First-principles data

Task: estimate the r²SCAN result for a Zn atom (bonded to 4 O at 1.89 to 2.19 Å) in amorphous oxide of In and Zn in the atomic ratio 1:3 (defect-free, quenched sample 2) (remark: such values missed their lab check; a learned potential made the glass).
Answer: ⁶⁷Zn quadrupolar coupling constant C_Q 28.6 MHz and EFG asymmetry parameter η 0.59

Q: What does r²SCAN give for a Zn atom (bonded to 4 O at 1.91 to 2.09 Å) in low-density amorphous structure of InGaZnO4 at 5.53 grams per cubic centimetre (defect-free, quenched sample 3) (remark: such values missed their lab check; a learned potential made the glass; the sign means little, as η is near 1)?
A: The ⁶⁷Zn quadrupolar coupling constant C_Q is 28.0 MHz and the EFG asymmetry parameter η is 0.97.

Task: estimate the r²SCAN result for a Zn atom (bonded to 4 O; 3.96 Å from the defect) at an O vacancy (charge +2; the missing O was bonded to 4 In; nearest metals In at 2.1 Å, In at 2.2 Å, In at 2.6 Å, In at 2.9 Å and In at 3.5 Å) in amorphous In-Ga-Zn oxide (In:Ga:Zn = 2:1:1) (remark: such values missed their lab check; a learned potential made the glass; the sign means little, as η is near 1).
Answer: ⁶⁷Zn quadrupolar coupling constant C_Q -16.1 MHz and EFG asymmetry parameter η 0.92

Q: What does HSE06 on r2SCAN geometries give for a Zn atom (bonded to 4 O; 3.70 Å from the defect) at an O vacancy (charge 0; the missing O was bonded to 4 Zn; nearest metals Zn at 1.5 Å, Zn at 1.8 Å, Zn at 1.9 Å, Zn at 3.2 Å and Zn at 3.3 Å) in amorphous phase of In-Ga-Zn-O with 1:1:4 cation stoichiometry (remark: such values missed their lab check; a learned potential made the glass; the sign means little, as η is near 1)?
A: The ⁶⁷Zn quadrupolar coupling constant C_Q is -14.2 MHz.

Task: estimate the r²SCAN result for a Zn atom (with a share of the trapped electrons; neighbours O at 1.82, 1.87 and 1.90 Å; nearest metal Zn at 2.89 Å; 3.33 Å from the defect) at an O vacancy (charge 0; the missing O was bonded to 3 In and 1 Zn; nearest metals Zn at 1.8 Å, In at 2.0 Å, In at 2.5 Å, In at 2.7 Å and Zn at 2.8 Å) in amorphous oxide of In and Zn in the atomic ratio 1:1 (remark: such values missed their lab check; a learned potential made the glass).
Answer: ⁶⁷Zn quadrupolar coupling constant C_Q 55.0 MHz and EFG asymmetry parameter η 0.46

Q: What does HSE06 on r2SCAN geometries give for a Zn atom (bonded to 4 O; 3.48 Å from the defect) at an O vacancy (charge 0; the missing O was bonded to 4 Zn; nearest metals Zn at 1.5 Å, Zn at 1.5 Å, Zn at 1.8 Å, Ga at 2.9 Å and Zn at 3.0 Å) in amorphous Ga-Zn oxide (Ga:Zn = 1:2) (remark: such values missed their lab check; a learned potential made the glass)?
A: The ⁶⁷Zn quadrupolar coupling constant C_Q is 17.2 MHz.

Task: estimate the r2SCAN with semicore states result for a Zn atom (bonded to 4 O at 1.89 to 2.12 Å) in amorphous phase of In-Ga-Zn-O with 5:1:6 cation stoichiometry (defect-free, quenched sample 4) (remark: such values missed their lab check; a learned potential made the glass).
Answer: ⁶⁷Zn quadrupolar coupling constant C_Q -29.8 MHz

Task: estimate the LAK on r2SCAN geometries result for a Zn atom (bonded to 4 O and 1 H; to 5 O without the defect; 2.11 Å from the defect) at an O vacancy holding two H (charge 0; as two H on metals; the missing O was bonded to 1 Ga and 3 Zn; nearest metals Ga at 1.8 Å, Zn at 2.0 Å, Zn at 2.2 Å, Zn at 2.2 Å and Ga at 3.0 Å) in amorphous phase of In-Ga-Zn-O with 1:3:2 cation stoichiometry (remark: such values missed their lab check; a learned potential made the glass).
Answer: ⁶⁷Zn quadrupolar coupling constant C_Q -33.4 MHz

Task: estimate the LAK on r2SCAN geometries result for a Zn atom (bonded to 3 O; to 5 O without the defect; 2.46 Å from the defect) at an O vacancy (charge 0; the missing O was bonded to 1 In, 2 Ga and 1 Zn; nearest metals In at 1.4 Å, Ga at 1.8 Å, Zn at 2.5 Å, Ga at 2.5 Å and Ga at 3.5 Å) in amorphous In-Ga-Zn oxide (In:Ga:Zn = 1:2:1) (remark: such values missed their lab check; a learned potential made the glass).
Answer: ⁶⁷Zn quadrupolar coupling constant C_Q 45.5 MHz

Task: estimate the HSE06 on r2SCAN geometries result for a Zn atom (bonded to 4 O; 3.83 Å from the defect) at an O vacancy holding two H (charge 0; as two H on metals; the missing O was bonded to 1 In, 1 Ga and 2 Zn; nearest metals Zn at 1.9 Å, Ga at 1.9 Å, Zn at 2.2 Å, In at 2.8 Å and Ga at 3.4 Å) in amorphous phase of In-Ga-Zn-O with 3:1:2 cation stoichiometry (remark: such values missed their lab check; a learned potential made the glass).
Answer: ⁶⁷Zn quadrupolar coupling constant C_Q 26.3 MHz

Task: estimate the HSE06 on r2SCAN geometries result for a Zn atom (neighbours O at 1.98, 2.06, 2.09 and 2.19 Å; H at 1.81 Å; nearest metal In at 3.15 Å; 1.81 Å from the defect) at interstitial H (charge -1; as H on metal; nearest metals Zn at 1.8 Å, In at 1.9 Å, Ga at 2.9 Å, Zn at 3.1 Å and In at 3.1 Å) in amorphous In-Ga-Zn oxide (In:Ga:Zn = 3:2:1) (remark: such values missed their lab check; a learned potential made the glass; usually not the lowest form at this charge; the sign means little, as η is near 1).
Answer: ⁶⁷Zn quadrupolar coupling constant C_Q 6.3 MHz and EFG asymmetry parameter η 0.99